Computed values

gas-phase reaction TiI(OMe)3 → TiI(OMe)2 + OMe by PBE0-D3(BJ) → initial-state Ti-O bond length for the ligand that is lost 1.764 Å, total Wiberg-Mayer bond order to the dissociating ligand 1.06, relaxed force constant of the cleaved bond, before cleavage 386 N/m, Bader charge of the leaving ligand in the reactant -0.53 e, electronic dissociation energy to frozen fragments 439 kJ mol⁻¹
gas-phase reaction TiCl3(OiPr) → TiCl3 + OiPr by PBE0-D3(BJ) → initial-state Ti-O bond length for the ligand that is lost 1.715 Å, total Wiberg-Mayer bond order to the dissociating ligand 1.25, relaxed force constant of the cleaved bond, before cleavage 495 N/m, Bader charge of the leaving ligand in the reactant -0.42 e, electronic dissociation energy to frozen fragments 431 kJ mol⁻¹
gas-phase reaction Ti(OH) → Ti + OH by PBE0-D3(BJ) (remark: a ground state's spin is unsure) → initial-state Ti-O bond length for the ligand that is lost 1.833 Å, total Wiberg-Mayer bond order to the dissociating ligand 0.96, relaxed force constant of the cleaved bond, before cleavage 319 N/m, Bader charge of the leaving ligand in the reactant -0.70 e, electronic dissociation energy to frozen fragments 464 kJ mol⁻¹
gas-phase reaction Ti(OH)4 → Ti(OH)3 + OH by PBE0-D3(BJ) → initial-state Ti-O bond length for the ligand that is lost 1.802 Å, total Wiberg-Mayer bond order to the dissociating ligand 0.99, relaxed force constant of the cleaved bond, before cleavage 358 N/m, Bader charge of the leaving ligand in the reactant -0.59 e, electronic dissociation energy to frozen fragments 484 kJ mol⁻¹
gas-phase reaction TiCp2(OH)2 → TiCp2(OH) + OH by PBE0-D3(BJ) → initial-state Ti-O bond length for the ligand that is lost 1.876 Å, total Wiberg-Mayer bond order to the dissociating ligand 0.90, relaxed force constant of the cleaved bond, before cleavage 256 N/m, Bader charge of the leaving ligand in the reactant -0.62 e, electronic dissociation energy to frozen fragments 384 kJ mol⁻¹